We ran optB86b-vdW on r²SCAN geometries on ruthenium at the scandium position (Ru_Sc) in Al3Sc [Pm-3m] (remark: not checked against measurements) and found that its solution energy (against bulk Ru and bulk Sc) is 1.64 eV. When one H2 molecule in amorphous SiBCN (hydrogen content 8 at.%, cell composition Si28B24N54C8H10) (lowest-energy site in one cell, centered 2.31 Å from the nearest atom of the pristine glass, shortest H–H contact 2.31 Å) is calculated with PBE0-D3(BJ) on r²SCAN+rVV10 geometries (remark: not checked against measurements; the glass is a bond-switching model; for the intact gas, which may also react with the glass), the solution energy (from the free gas, negative if bound) is -0.19 eV. When palladium at the aluminum position (Pd_Al) in RuAl [Pm-3m] (rich conditions defined by equilibrium with the elemental solids or by vacancy formation energies falling to zero, other intermetallic or compound phases disregarded) is calculated with optB86b-vdW on r²SCAN geometries (remark: not checked against measurements), the solution energy (Ru-rich, Pd from bulk Pd) is 0.92 eV and the solution energy (Al-rich, Pd from bulk Pd) is 2.18 eV. We ran PBEsol on r²SCAN geometries on an extra Au atom in amorphous Ta75Si25 (relaxed from the largest voids, mean over sites) (remark: not checked against measurements; a learned potential made the glass) and found that its solution energy (against bulk Au) is 1.31 eV. When one Kr atom in amorphous SiO2 of low density (at one cell's lowest site, centred 3.42 Å from the nearest atom of the undisturbed glass, closest contact Kr to O 3.44 Å) is calculated with rev-vdW-DF2 on r²SCAN+rVV10 geometries (remark: not checked against measurements; the glass is a bond-switching model), the solution energy (from the free gas, negative if bound) is -0.23 eV. When an extra Ba atom in fluorosilicate glass (SiOF) with 7% F (charge 0, mean over cells' lowest sites) is calculated with DD-PBE0 on r²SCAN geometries (remark: not checked against measurements; the glass is a bond-switching model), the solution energy (against a free Ba atom) is -2.29 eV. When Cu on Si's site in Ti5Si3 [P63/mcm] (rich limits set by the pure elements or spontaneous vacancies, ignoring other compounds) is calculated with DFT-r2SCAN (remark: not checked against measurements), the solution energy (Ti-rich, Cu from bulk Cu) is 0.04 eV and the solution energy (Si-rich, Cu from bulk Cu) is 2.21 eV. When one Cs atom dissolved in the fluorosilicate dielectric (SiOF) with 7% F (q = +1, E_F = E_g/2 above the VBM, average of the lowest-energy sites of all cells) is calculated with r²SCAN+rVV10 on r²SCAN geometries (remark: not checked against measurements; the glass is a bond-switching model), the solution energy (against bulk Cs) is -3.16 eV and the solution energy (against a free Cs atom) is -3.92 eV. We ran PBEsol on r²SCAN geometries on one Ir atom dissolved in the fluorosilicate dielectric (SiOF) with 7% F (q = +3, E_F = E_g/2 above the VBM, average of the lowest-energy sites of all cells) (remark: not checked against measurements; the glass is a bond-switching model) and found that its solution energy (against bulk Ir) is 12.03 eV and its solution energy (against a free Ir atom) is 3.65 eV. When interstitial oxygen (O_i) in TaN [P-62m] (energetically preferred site, O with 4 Ta and 6 N neighbors, H2O as the O source, H2 released) is calculated with PBEsol on rescaled r²SCAN geometries (remark: not checked against measurements), the solution energy (without zero-point energy) is 0.43 eV and the solution energy (with zero-point energy from r2SCAN) is 0.26 eV. When an extra Al atom in amorphous SiO2 of low density (charge +2, Fermi level at mid-gap, mean over cells' lowest sites) is calculated with PBEsol on r²SCAN geometries (remark: not checked against measurements; the glass is a bond-switching model; charge or spin leaves the guest in some cells), the solution energy (against bulk Al) is 3.11 eV and the solution energy (against a free Al atom) is -0.70 eV. When interstitial In in a-Si:H with 10 at.% H (q = +2, E_F = E_g/2 above the VBM, average of the lowest-energy sites of all cells) is calculated with DFT-r2SCAN (remark: not checked against measurements; a learned potential made the glass; charge or spin leaves the guest in some cells; the glass settled further in some cells), the solution energy (against bulk In) is 1.07 eV and the solution energy (against a free In atom) is -1.33 eV.